First-principles data

[r2SCAN] thorium diarsenide (P4/nmm): reflectivity at 450 nm = 42 %, reflectivity at 550 nm = 32 %, reflectivity at 633 nm = 35 %, reflectivity at 650 nm = 38 %
[r2SCAN] CePuO5 (C2/c): spontaneous magnetization = 0.21 T
[r2SCAN] Sc2InSe (R3m): DOS(E_F) = 0.56 per eV per atom
[r2SCAN] Mn6NiPt (P4/mmm): logarithmic volume derivative of the magnetic moment = 0.62, bulk modulus under hydrostatic loading = 118 GPa